Calculated properties

Al at the Σ19 (116)[1-10] symmetric tilt grain boundary in bcc Mo, replacing Mo at the most compressed boundary site, coverage of one solute atom per 0.61 nm² | r²SCAN (remark: this method missed its lab check) | solute segregation energy, referenced to a substitutional site in bulk Mo (negative values favour segregation): -0.67 eV